Compound, System, Functional, Remark, Result
"AlMe2(OiPr) adsorbed on Si(100)-(2×1), with one Cl on each dimer atom", "not dissociated, surface concentration 0.85E14 cm-2", HSE06-D3//r2SCAN+rVV10, "not checked against measurements; counts from the monomer, though the vapour can be largely dimers; at best metastable, as a reacted form is lower in r2SCAN+rVV10", adsorption energy E_ads (negative = exothermic) -0.52 eV
splitting of adsorbed Ta(NH2)Cl3 into adsorbed Ta(NH)Cl3 and one hydrogen adatom on the nitrogen-terminated (10-11) plane of epsilon-phase TaN, -, harmonic transition-state theory on rev-vdW-DF2, this method missed its lab check on barriers; the saddle is mainly another motion than the bond's breaking; further bonds break past the saddle, "log10 k_fwd (s⁻¹) at 200 °C 4.1; log10 k_fwd (s⁻¹) at 300 °C 5.6; log10 k_fwd (s⁻¹) at 400 °C 6.7; log10 of the reverse rate constant in s⁻¹ at 300 °C, per site at unit coverages -4.1"